Computed values

## BiSb5Te9 [No. 8], sheet, 2-layer
r²SCAN+D3(BJ) results
mean distance to the nearest neighbour: 3.027 Å
height between the outermost atoms: 17.87 Å
mean spacing of the layers: 10.42 Å